Calculated properties

With r²SCAN on HSE06 geometries, we obtain for F on O's site next to Sr on Zr's site in monoclinic ZrO2 [P21/c] (charge 0, spin 1/2, on the O site with 3 Zr at a mean 2.09 Å, about C1 symmetry, nucleus: F with 2 Zr at 2.09 to 2.23 Å and 1 Sr at 2.30 Å, part of the defect, 3.1 Å from the atom with the most spin) (remark: this charge is never the stable one; in a test radical the isotropic part was over 25% off the all-electron value) an isotropic ¹⁹F hyperfine coupling constant of -1.24 MHz and an anisotropic ¹⁹F hyperfine constant b (A∥ = a + 2b) of 1.66 MHz.
Calculations on F on O's site next to F on O's site in cubic Y2O3 [Ia-3] (charge -1, spin 1/2, about C1 symmetry, nucleus: F with 4 Y at 2.34 to 2.49 Å and 1 F at 2.49 Å, part of the defect, 2.34 Å from the atom with the most spin) with PBEsol on HSE06 geometries (remark: in a test radical the isotropic part was over 25% off the all-electron value) yield an isotropic ¹⁹F hyperfine coupling constant of 15.4 MHz and an anisotropic ¹⁹F hyperfine constant b (A∥ = a + 2b) of 2.62 MHz.